First-principles data

U2Ni2Sn (space group P4/mbm), (100) surface, 10.0 Å film
functional: MACE-MPA-0 (machine-learned potential)
surface energy: 1.6 J/m2

Bi (bismuth) (space group No. 194), (11-20) slab, 10.7 Å slab
functional: HSE06 hybrid DFT
remark: doubtful: it includes the strain energy of another functional's geometry
surface energy: 0.2 J/m2
measured: Bi (phase not stated): mean surface energy 0.521 J/m² (512 K, in vacuum or argon)

La2AsSb (space group No. 123), (110) slab, 15.7 Å slab
functional: HSE06 hybrid DFT
remark: doubtful: it includes the strain energy of another functional's geometry
surface energy: 0.5 J/m2

Fe4ScP2 (space group No. 136), (001) slab, 7.0 Å slab
functional: GGA-PBEsol
surface energy: 2.7 J/m2

Sn4Cu2Ni (space group No. 12), (001) slab, 15.4 Å slab
functional: PET-OMat-S (machine-learned potential)
surface energy: 0.7 J/m2

Cu2Au13 (space group No. 2), (110) slab, 7.9 Å slab
functional: r2SCAN meta-GGA
surface energy: 1.1 J/m2

Al4Cu2Fe (space group No. 166), (0001) slab, 6.6 Å slab
functional: WC
remark: doubtful: it includes the strain energy of another functional's geometry
surface energy: 1.6 J/m2

Ca6Pd2Ge (space group P-62m), (10-10) surface, 6.7 Å film
functional: r²SCAN+SOC
remark: doubtful: it includes the strain energy of another functional's geometry
surface energy: 0.6 J/m2